First-principles data

| formula | symmetry | case | functional | remark | result |
|---|---|---|---|---|---|
| SnCuO2 | P4mm, #99 | - | PBE+D3(BJ) | - | ρ_calc 5.831 g/cc; avg. NN distance rNN 2.032 Å; lattice parameter a 3.848 Å; length of lattice vector c 4.121 Å; ⟨dNN⟩ (Cu site, 4-fold coordination) 1.955 Å |
| NiAs-type manganese selenide | - | (0001)-plane biaxial strain: +1% | DFT (PBE) | - | highest spin moment of any atom 3.958 Bohr magnetons; strain energy 0.928 meV atom⁻¹; direction-averaged in-plane stress σip (positive for tension) 1.075 GPa |
| Zr2TiMoN4 | I-4m2 | +2% biaxial strain in the (001) plane, other dimensions held | r2SCAN meta-GGA | - | DOS within ~0.2 eV of EF 0.574 states/eV per atom; strain energy 17.92 meV atom⁻¹; direction-averaged in-plane stress σip (positive for tension) 12.32 GPa |
| HfVTiO6 | P3m1, #156 | under an applied pressure of 5 GPa | PBEsol+U | - | total magnetic moment per atom 0.11 μB per atom |
| TiWAl2Co2 | P-4m2, #115 | - | DFT (PBE) | - | volume per atom 13.4 A^3/atom |
| ordered Ge0.25Si0.75O2 | C2, #5 | - | DFT (PBEsol) | - | harmonic mean of the directional hole effective masses 2.342 m_0 |
| Fe2Co7Ni | P3m1, #156 | (0001)-plane biaxial strain: +3% | DFT (PBE) | - | out-of-plane strain normal to (0001) -1.870 % |
| ordered W0.25Mo0.75Se0.5Te1.5 | P3m1, #156 | (0001)-plane biaxial strain: +1.5% | DFT (PBEsol) | - | theoretical E_gap 0.35 eV |
| ordered Ga0.75Al0.25Sb | Cm, #8 | (001)-plane biaxial strain: +2.4% | PBEsol+D3(BJ) | - | volume per atom 29.1 A^3/atom |
| ordered Sn0.5Ge0.5N | I-42d, #122 | under an applied pressure of 8 GPa | r2SCAN meta-GGA | doubtful: the gap is so narrow that the bands may be crossed or inverted | theoretical E_gap 0.06 eV |
| B1 cesium iodide | - | - | DFT (PBEsol) | - | harmonic mean of the directional hole effective masses 1.129 m_0 |
| ordered InSe0.5S0.5 | - | atomically thin sheet, uniaxially strained in-plane by +2%, normal to a shortest lattice vector | DFT (PBEsol) | - | CBM effective mass 0.20 m_0 |